Calculated properties

At the HSE06@PBE level, silicon pyrophosphate (P63/m, #176) ((0001) in-plane biaxial strain of +1.5%) shows a theoretical energy gap of 8.00 eV.

According to DFT (PBE), marcasite iron(II) disulfide (Pnnm, #58) ((001) in-plane biaxial strain of -1.5%) has a theoretical energy gap of 0.96 eV.

According to DFT (PBE), GePbC2 (R3m) has a theoretical energy gap of 0.00 eV.

According to rev-vdW-DF2, LaAl3C3 (P63/mmc, #194) (under 3 GPa) has a theoretical energy gap of 0.00 eV.